Calculated properties

α-cristobalite SiO2(101) with 4.9 single silanols per nm², C atom (in a molecule with no bond to the surface; bonded to 3 H and N; one of 4 alike) of intact adsorbed Hf(NEtMe)4, coverage 0.61 per nm²
functional: PBEsol ΔSCF on r2SCAN+rVV10 geometries
remark: not checked against measurements; at best metastable, as a reacted form is lower
C 1s BE shift with respect to C attached to 3 H and one N in gas-phase tetrakis(ethylmethylamino)hafnium: 0.03 eV